First-principles data

r2SCAN on r2SCAN+rVV10 geometries run on am-SiO₂ with a surface OH concentration of 4.1 per nm², C atom (in a molecule with no bond to the surface; bonded to 4 C) of intact adsorbed tBuCOOH, adsorption density 0.69 nm⁻² (remark: one small patch, and a learned potential made the glass; the surface is metastable, as it has a lower form) finished: Bader charge on C in the ground state = 0.05 e, Bader charge of C with the core hole (hole charge included) = -1.00 e, ΔN_Bader of the adsorbate (core-hole state minus ground state, overestimates charge transfer) = 0.07